Simulation summary

ordered Ge<sub>0.5</sub>Si<sub>0.5</sub>O<sub>2</sub> in C222<sub>1</sub>, (1 1 0) surface plane, 15.2 Å film | HSE06@PBE | calculated E<sub>g</sub>: 6.01 eV
In<sub>2</sub>Al<sub>4</sub>As<sub>3</sub>P<sub>3</sub> in P3m1 | GGA-PBEsol | formation energy from the elements: -0.37 eV atom⁻¹
ZrTiPt<sub>2</sub>Se<sub>4</sub>Te<sub>4</sub>, two-dimensional structure | HSE (remark: doubtful) | electron affinity (EA): 4.38 eV
cubic NbC, (1 1 0) surface plane, 9.4 Å film | r²SCAN | surface energy per unit area: 3.15 J/m^2 [measured: NbC (Fm-3m): mean surface energy = 2.35 J/m²]
antifluorite Rb2Se in Fm-3m, (111) surface, 9.2 Å film | PBE+D3(BJ) | surface energy per unit area: 0.23 J/m^2
TaTi5C4Si2 in P3m1 | RPBE | near-Fermi-level density of states (DOS, window half-width ≈ 0.4 eV): 0.307 states/eV per atom
post-perovskite CaIrO<sub>3</sub>, Ta<sub>Ir</sub>, 1 in 6 | GGA-PBEsol | cell parameter a: 3.134 Å | b-axis lattice constant: 9.803 Å | cell length c: 7.311 Å | average distance from the impurity site to the 6 nearest atoms: 1.995 Å | relative change in volume per atom: 0.934 %
Al<sub>2</sub>InB<sub>3</sub>Sb<sub>3</sub>As<sub>3</sub> in Cm | WC (remark: doubtful: it includes the strain energy of another functional's geometry) | formation energy from the elements: 0.28 eV atom⁻¹
Si in C2/m, (0 0 1) surface plane, 4.7 Å film, hydrogen-capped | vdW-DF-C09 | VBM depth below vacuum: 5.29 eV
CdHgSTe in R3m | r²SCAN | V/N: 30.5 Å3/atom
AgCuBr<sub>2</sub> in R3m | GGA-PBE (remark: without LO-TO splitting) | highest phonon wavenumber at q = 0 (without LO–TO splitting): 156 1/cm
K2AgAs in Cmcm | GGA-PBE | cell parameter a: 10.13 Å | b-axis lattice constant: 7.957 Å | cell length c: 6.130 Å
HT-lithium cobaltate(11-20) surface, 4.2 Å thick film | GGA-PBE | WF: 4.34 eV [measured: LiCoO2 (R-3m): work function = 4.36 eV (p-type)]
cubic perovskite MgRbF3 in Pm-3m | GGA-PBE | low-frequency dielectric constant: 6.7
Mg<sub>2</sub>HgZnO<sub>4</sub> in Amm2, (0 1 0) surface plane, 4.0 Å film | r²SCAN | mean nearest-neighbour (NN) spacing: 1.923 Å | slab thickness between the outermost nuclei: 2.825 Å | shortest interatomic contact: 1.873 Å
WC-type MoP, (11-20) surface plane, 11.2 Å film | GGA-PBEsol | surface energy per unit area: 2.71 J/m^2
NbWMoSi<sub>6</sub> in Fmm2, B<sub>i</sub> (q = 0), 27-atom cell, from the pure elements | GGA-PBEsol (remark: doubtful: it includes the strain energy of another functional's geometry) | formation energy: 0.89 eV
B2 YRh in Pm-3m, (110) surface, 9.6 Å film | GGA-PBEsol | near-Fermi-level density of states (DOS, window half-width ≈ 0.2 eV): 0.646 states/eV per atom
CsCl-type MgTl, Sn<sub>Tl</sub>, 25% Sn | r²SCAN+D3(BJ) | near-Fermi-level density of states (DOS, window half-width ≈ 0.4 eV): 0.380 states/eV per atom
ordered Ge<sub>0.25</sub>Si<sub>0.75</sub> in R3m, In<sub>Si</sub> (next to 3 Ge and 1 Si), under +1.5% of biaxial strain in the (0001) plane ({111} on the underlying cubic axes), 1 in 21 | GGA-PBEsol (remark: doubtful: the k-points may have missed a band edge, or a crossing of bands) | calculated widest band gap in the vicinity of the Fermi level: 0.437 eV
PtInSn in Pmmn | MACE-MPA-0 (machine-learned potential) (remark: without LO-TO splitting) | highest phonon wavenumber at q = 0 (without LO–TO splitting): 154 1/cm
TaSiC<sub>2</sub> in P6<sub>3</sub>mc, N<sub>C</sub> (next to 3 Si and 1 Ta), 1 in 16 | GGA-PBEsol | substitution energy E<sub>sub</sub>: -1.19 eV
Li<sub>4</sub>PtPdGa<sub>2</sub> in R3m, Si<sub>Ga</sub> (next to 4 Li, 1 Pd and 3 Pt), 1 in 8 | GGA-PBE | near-Fermi-level density of states (DOS, window half-width ≈ 0.4 eV): 0.322 states/eV per atom
Cs<sub>3</sub>NbAl<sub>2</sub>C<sub>3</sub> in P-62m, (10-10) surface plane, 5.4 Å film | GGA-PBE | mean nearest-neighbour (NN) spacing: 2.388 Å | slab thickness between the outermost nuclei: 5.898 Å | shortest interatomic contact: 1.882 Å